crystal, symmetry, system, functional, result
VCr2P3 (vanadium chromium phosphide), P6_3/mcm, -, DFT (r2SCAN), cell volume per atom 14.5 A^3/atom
ScIrZnGa intermetallic, Pmn2_1, -, DFT (r2SCAN), formation energy from the elements -0.68 eV/atom
Co3Ni intermetallic, P6_3/mmc, (0001) surface, DFT (r2SCAN), E_vac − EF 4.93 eV
BeIn2Si5S12, P1, -, DFT (r2SCAN), formation energy from the elements -0.73 eV/atom
InIrO (indium iridium oxide), P-3, -, DFT (r2SCAN), cell volume per atom 14.4 A^3/atom
CoZn intermetallic, Pnma, (210) surface, DFT (PBEsol), E_vac − EF 4.69 eV
Mg5O3 (magnesium oxide), R3m, -, DFT (r2SCAN), cell volume per atom 12.3 A^3/atom
NaNi4O8 (sodium nickel oxide), Cmcm, -, "r²SCAN+DMFT at 600 K, paramagnetic", maximum DMFT instantaneous local moment √⟨m_z²⟩ 1.30 μ_B; largest persistent on-site moment along one axis in the paramagnetic DMFT solution 0.89 μ_B
Al2BiSb (aluminum bismuth antimonide), I-42d, -, r²SCAN+rVV10, formation energy from the elements -0.10 eV/atom
Ni2IrO5 (nickel iridium oxide), P-1, -, hybrid DFT (HSE06), formation energy from the elements -0.95 eV/atom
BaSrYBiO6, P4_2/n, -, DFT (r2SCAN), crystal density 6.68 g/cm3; E_compound − E_competing phases 11 meV per atom; cohesive energy 5.39 eV/atom
LaHfO (lanthanum hafnium oxide), Pmma, -, r²SCAN+rVV10, cell volume per atom 18.7 A^3/atom